Computed values

- intermediate in the gas-phase ligand metathesis NbBr₅ + Al(CH₃)₂Cl → NbBr₄Cl + Al(CH₃)₂Br, singlet, with both the old and the new bonds: ωB97X-D3(BJ) distance between the Al and Br atoms that become bonded in the reaction 2.45 Å, Al-Br MBO (bond formed on reaction) 0.55
- Si(100)-(2×1):Cl with one Cl on each dimer atom, etch step (*Si)GeCl3 → *SiCl + GeCl2(g) (GeCl2 leaving; once the site has reacted with 2 Cl2; Ge in place of the reacting Si atom), 1.18 nm² cell: r2SCAN+rVV10 (remark: this method missed its lab check on desorption; includes the strain of a crowded layer) ΔE_r for forming the separated products -0.34 eV, energy change on desorption of the gaseous product 0.36 eV
- amorphous phase of In-Ga-Zn-O with 5:1:3 cation stoichiometry, O atom (neighbours Zn at 1.99 Å (which has 4 O), In at 2.13 Å (6 O), In at 2.21 Å (5 O), In at 2.31 Å (6 O)), defect-free, quenched sample 2, 1 eV broadening, energy scale calibrated to ZnO's measured peak: r2SCAN with a full core hole (remark: such values missed their lab check; a learned potential made the glass) O K-edge absorption threshold (taken at a cross-section of 0.25 Mb) 531.45 eV, centre of gravity of the oxygen K-edge X-ray absorption spectrum over 528–548 eV 538.32 eV, location of the 1st of 2 maxima in the O K-edge absorption cross-section 533.7 eV, hν at the 2nd of 2 O K-edge absorption maxima 537.3 eV
- the reaction CH3NC(CH3)O* + O* → CH3C(O)NCH2* + OH* on Rh(111): r2SCAN+rVV10//rev-vdW-DF2 (remark: the same calculation in rev-vdW-DF2 missed its lab check; the slab's lower magnetic state isn't used) activation energy E_a (reference: reactants adsorbed separately) 1.40 eV
- monoclinic HfZrO₄ (Pc, #7), nitrogen replacing oxygen (NO), an ordered alloy, in its lowest form at each charge: r²SCAN (remark: not checked against measurements) relaxation volume for q = +2, E_F at the VBM 6.4 Å³, V_rel (q = +2, E_F = CBM) 10.6 Å³
- amorphous In-Zn oxide (In:Zn = 1:2), Zn atom (bonded to 4 O; 3.39 Å from the defect) at an O vacancy holding one H (charge -1; as H on metal; the missing O was bonded to 2 In and 2 Zn; nearest metals Zn at 1.9 Å, Zn at 2.0 Å, In at 2.2 Å, In at 2.4 Å and Zn at 3.3 Å): r²SCAN (remark: such values missed their lab check; a learned potential made the glass; it may ionize in a larger cell; metals trap two of the electrons, and in HSE06 such forms are almost never as stable as charge +1) C_Q (e²qQ/h) of ⁶⁷Zn 30.6 MHz, EFG asymmetry parameter η 0.36
- reaction AlH(Cp)* → AlH* + (Cp)* on Al-terminated θ-CuAl2(001): r2SCAN+rVV10//rev-vdW-DF2 (remark: the same calculation in rev-vdW-DF2 missed its lab check) energy barrier for the surface reaction from the adsorbed initial state 0.38 eV
- transition state of the gas-phase protolysis RuCp2 + HCOOH → Ru(HCOO)Cp + CpH, singlet path: ωB97X-D3(BJ) modulus of the imaginary frequency ω‡ 348 1/cm, Σq_Hirshfeld (atoms of reactant 1) 0.55 e
- fcc Rh(111) / one sheet of 2H-MoS2 / fcc Rh(111) junction, listed from the bottom up, matched at 4:3:4 surface cells, strained by up to 1.3%, each crystal's close-packed rows turned from the last one's by 30° then 30°, the two leads twinned, taking the sheet's zigzag rows: r2SCAN+rVV10 (remark: an idealized interface) bottom Rh net Bader charge per unit interface area 1.0 e/nm², net Bader charge per area of the 2H-MoS2 -2.0 e/nm², areal Bader charge density of the top Rh 1.0 e/nm²
- ScAl7N8 (Cm), interstitial Ni, an ordered alloy: DD-RSH-CAM (remark: a lower state may be missing; this method missed its lab check on levels) E_ZPL (hole capture, initial charge +1) 3.21 eV, relaxation energy for hole capture in charge state +1 1.49 eV, PL peak position for radiative hole capture by the +1 charge state 1.72 eV, emission FWHM at 300 K for hole capture in charge state +1 0.76 eV
- amorphous indium gallium oxide with an atomic In:Ga ratio of 1:5, Ga atom (with a share of the trapped electrons; neighbours O at 1.89, 1.91 and 2.02 Å; nearest metal Ga at 2.43 Å; 3.52 Å from the defect) at interstitial H (charge -1; as a hydroxyl; nearest metals Ga at 2.5 Å, In at 2.6 Å, Ga at 2.7 Å, Ga at 3.0 Å and Ga at 3.1 Å): LAK on r2SCAN geometries (remark: such values missed their lab check; a learned potential made the glass; metals trap two of the electrons, and in HSE06 such forms are almost never as stable as charge +1) quadrupole interaction constant C_Q of the ⁷¹Ga nucleus -34.2 MHz, EFG asymmetry parameter η 0.43
- thermal atomic layer deposition of Ir on Ir(111) from IrH(PF₃)₄ and CH₃CH(CH₃)OH, with IrH(PF₃)₄ dosed first, doses: 10 Pa for 2 s then 100 Pa for 10 s, with 5 s purges: a mean-field microkinetic model on r2SCAN+rVV10//rev-vdW-DF2 (worse than guessing on published processes) (remark: this model missed its lab check; self-limited growth, with solid C favoured; the precursor alone deposits more if its residues can form a compound; growth that counts as self-limited may still rise with the dose) net Ir growth per cycle at 400 °C 0.65 atoms/nm²
- the aqueous cleavage of the Si-Ge bond of Si(GeH3)2F-GeH3 (a cluster model of SiGe) by water, 3 further explicit waters, in pure water, associative path: ωB97M-V/C-PCM//B3LYP-D4 (remark: this method missed its lab check; ωB97M-V's barriers for Ge and SiGe are far above those from measured etch rates) effective activation Gibbs energy at 25 °C (maximum rise above the lowest preceding minimum, reactants included) 94.2 kJ/mol, log₁₀(k_TST/s⁻¹) per bond (pure H₂O, 25 °C) -3.7
- hydrogenated a-SiCN containing 21 atom % H (Si₄₆N₃₂C₂₆H₂₈ supercell), reaction Si-H + H2O → Si-OH + H2 of one molecule with one Si-H bond, at one 1.49 Å bond picked as typical, with the attacked Si bonded to 1 H, 1 N and 2 C, and the leaving H to 1 Si: rev-vdW-DF2 on r2SCAN+rVV10 geometries (remark: the same calculation in r2SCAN+rVV10 missed its lab check on reaction energies; the glass is a bond-switching model; other bonds change too; this glass's gap and easiest reactions may be those of defects) reaction energy (relative to the gas-phase molecule and pristine glass, by-product in the gas phase, negative if exothermic) -0.84 eV
- InGaZnO4 (P2/m), Al on Zn's site next to a vacancy of In, Ga and Zn ordered in rows, charge -2, on the In site with 6 O at 2.15 to 2.21 Å: r²SCAN Bader effective charge of an individual O atom at a distance of 1.2 Å from the defect center -1.43 e, Bader effective charge of an individual O atom at a distance of 1.9 Å from the defect center -1.44 e, average Bader charge of 2 O atoms 2.8 Å from the defect center -1.28 e, Bader effective charge of an individual In atom at a distance of 2.8 Å from the defect center 1.94 e, average Bader charge of 2 O atoms 3.1 Å from the defect center -1.44 e, Bader effective charge of an individual O atom at a distance of 3.2 Å from the defect center -1.28 e
- gas-phase dissociative attachment (e + SiCl(NH₂) → NH₂ + SiCl⁻): ωB97M-V//ωB97X-D3(BJ) (remark: not checked against measurements) thermochemical threshold at 0 K 3.46 eV
- alpha-SnO (P4/nmm, #129), gallium replacing tin (GaSn): r2SCAN+rVV10 with HSE06 band edges + a hydrogenic model with r2SCAN's band mass (remark: an unsure finite-size correction; this method missed its lab check) (0/-) charge transition level above the VBM 0.11 eV, (0/-) charge transition level below the CBM 0.16 eV
- wurtzite AlN (P6₃mc, #186), calcium replacing aluminum (CaAl), charge -1: r²SCAN (remark: such values missed their lab check, which had only other elements) Al 2p ΔBE (initial state, defective minus perfect crystal, 3-atom average at 3.1 Å from the defect center) -0.62 eV, Al 2p BE(defective) − BE(pristine), initial state only, 6-atom mean for the lower-valued of 2 kinds of site at 3.2 Å from the defect centre -0.66 eV, initial-state Al 2p core-level binding energy shift relative to the pristine crystal, averaged over 3 atoms at 3.2 Å from the defect center (higher value of 2 inequivalent site types at that distance) -0.56 eV
- wurtzite GaN (P6₃mc, #186), nitrogen-on-gallium antisite defect (NGa), net spin 0 μB at charge +2 and 1 μB at charge +1, in a metastable form at charge +1: r²SCAN (remark: such values missed their lab check) full width at half maximum of the emission band at 0 K for electron capture at charge +2 0.40 eV
- clean Si(001)-2×1, strained by +3.0% in its plane, reaction C (adatom) + Si (top layer) → C (top layer) + Si (adatom) (an adatom's exchange into the top layer), 2.51 nm² cell: r2SCAN+rVV10 (remark: a bare dimer is flat rather than buckled in some state; on this stretched face a flat dimer may be lower) ZPE correction to E_a -0.03 eV, ZPE(final state) − ZPE(initial state) -0.01 eV
- rutile SnO₂ (P4₂/mnm, #136), sodium replacing tin (NaSn), charge -3, no free-carrier scattering, averaged over directions: HSE06 (partly with r2SCAN force constants) + T-matrix and Boltzmann transport (remark: the same calculation in r2SCAN missed its lab check on dopants that give free carriers; the defect's scattering is probably a little low; the change in the bonds probably reaches beyond the atoms calculated) phonon thermal conductivity at 300 K and a defect density of 1 × 10¹⁷ cm⁻³ 47.7 W/mK, lattice thermal conductivity (LTC) with 1 × 10^18 defects/cm^3 at T = 300 K 47.4 W/mK, lattice heat conductivity for 1 × 10¹⁹ defects per cubic centimeter at 300 K 45.2 W/mK, lattice thermal conductivity at 300 K for a defect concentration of 1 × 10²⁰ cm⁻³ 33.4 W/mK, κ_ph (T = 300 K, n_def = 1 × 10²¹ cm⁻³) 15.0 W/mK
- reactant complex of the gas-phase reaction Hf(CH3CH(CH3)O)4 + SiH3OH → Hf(CH3CH(CH3)O)3(OSiH3) + CH3CH(CH3)OH, singlet; second reactant: a molecular model of a lone silanol, in its smallest model; surface modeled: silica: r2SCAN-D4//ωB97X-D3(BJ) (remark: not checked against measurements) relative enthalpy at 298 K (vs. separated reactants) -63.9 kJ/mol
- vacancy-compensated Pb-doped HfO₂ (monoclinic, P21/c) with 9.38% Pb on cation sites and 4.69% vacancies on O sites, stress-free, one quasi-random Hf29Pb3O61 cell: HSE (remark: not checked against measurements) shortest pseudocubic lattice parameter 5.106 Å, intermediate axis length of the pseudocubic unit cell 5.223 Å, longest edge of the pseudocubic cell 5.327 Å
- MoS₂ monolayer with O on 0.7 S sites per nm², 1.40 nm² cell: r2SCAN+rVV10 vacuum level shift relative to the unmodified surface, referenced to the electrostatic potential deep in the slab 0.07 eV
- gas-phase dissociative attachment (e + IrF₂(NH₂) → NH₂ + IrF₂⁻): B2GP-PLYP-D3(BJ)//ωB97X-D3(BJ) (remark: not checked against measurements) thermochemical threshold at 0 K 0.03 eV
- AlBrCl* on Al/Sc-terminated Al₃Sc(111): r2SCAN+rVV10//rev-vdW-DF2 (remark: the same calculation in rev-vdW-DF2 missed its lab check) E_form using solid Al and HBr, HCl and H₂ gases as references -3.46 eV
- three-step thermal Mo ALD on Mo(110) (cyclopentadienylmolybdenum tricarbonyl hydride, then O₂, then H₂), doses: 10 Pa for 2 s then 100 Pa for 10 s then 100 Pa for 10 s, with 5 s purges: a mean-field microkinetic model on optB88-vdW//rev-vdW-DF2 (worse than guessing on published processes) (remark: this model missed its lab check; the model has no sink for the precursor's carbon, so any that stays limits growth; no sign that the precursor is stable; saturation is unsure, as dense layers rebuild the surface) top of the ALD temperature window over a 50 to 400 °C sweep 400 °C
- gas-phase dissociative ionization e⁻ + NiCp(allyl) → Ni(allyl)⁺ + Cp + 2 e⁻: B2GP-PLYP-D3(BJ)//ωB97X-D3(BJ) (remark: not checked against measurements) thermochemical threshold at 0 K 10.62 eV
- methylated amorphous SiO₂ with 2.8 × 10¹⁴ Si-CH₃/cm² and 1.4 × 10¹⁴ OH/cm² (SiOCH model), reaction [CHO2]* + Ru(tmm)(CO)3 → [CHO2]Ru(tmm)(CO)2* + CO (Ru(tmm)(CO)3 = tricarbonyl(trimethylenemethane)ruthenium) at a full inhibitor layer of HCOOH (bound by HCOOH + OH* → CHO2* + H2O; 1.4 per nm²), less one molecule per cell,, 1.45 nm² cell: ωB97M-V//r2SCAN+rVV10 (remark: not checked against measurements; from a constrained structure, not a true saddle; one patch of a glass that a learned potential made; the slab may have a lower form) transition-state energy referenced to the reactants at infinite separation 1.35 eV, energy barrier with respect to the adsorbed state 1.93 eV
- dissociative attachment process e + CHF₂I → I⁻ + CHF₂ in the gas phase: B2GP-PLYP-D3(BJ)//ωB97X-D3(BJ) (remark: not checked against measurements) thermochemical threshold at 0 K -0.78 eV
- reaction Ru(tmm)(CO)* → Ru(tmm)* + CO* on Ru(0001), tmm: trimethylenemethane: harmonic transition-state theory on optB88-vdW//rev-vdW-DF2 (remark: the same calculation in rev-vdW-DF2 missed its lab check on barriers) log10 k_fwd (s⁻¹) at 200 °C 8.3, log10 k_fwd (s⁻¹) at 300 °C 9.1, log10 k_fwd (s⁻¹) at 400 °C 9.7, base-10 logarithm of the per-site reverse rate constant in s⁻¹ at 300 °C and unit coverages 10.6
- gas-phase dissociation BCl2(OPh)⁺ → BCl(OPh) + Cl⁺: ωB97M-V//ωB97X-D3(BJ) (remark: not checked against measurements) 0 K dissociation energy 9.47 eV